DFT results

According to transition-state theory on rev-vdW-DF2//r2SCAN+rVV10 (no better than guessing on published processes), the initial uptake of Hf(NO3)4 after the inhibitor acetylacetone (enol) (100 Pa; a full layer wherever it stays) on clean W(110) vs. a-Si$_{3}$N$_{4}$, σ(NH$_{2}$) = 4.3 nm⁻², σ(NH) = 4.3 nm⁻² (precursor at 10 Pa) (remark: this method missed its lab check on sticking probabilities; first steps on ideal surfaces, not a film's selectivity; one patch of a glass that a learned potential made; the limits are for a further step that takes 1 s or no time; the slab has a lower form; this approach missed its lab check on selectivity; uptake on Si3N4 may be too high; uptake on W(110) may be too high) has a lower limit of the common logarithm of the W(110)-to-Si$_{3}$N$_{4}$ uptake-rate ratio at 150 °C of 0.0 and an upper estimate of log10 of the uptake rate on W(110) relative to Si$_{3}$N$_{4}$ at 150 °C of 1.6.
At the HSE06-D3(BJ)//r2SCAN+rVV10 level, the reaction SiH2Cl2 → SiH2Cl* + Cl* on amorphous Al$_{2}$O$_{3}$ surface with an OH density of 7.2 nm⁻² (1.11 nm² cell) (remark: r2SCAN+rVV10 missed its lab check on barriers; one patch of a glass that a learned potential made; other bonds change too; the slab has a lower form) shows a transition-state level, with the zero of energy at the separated reactants of -0.70 eV.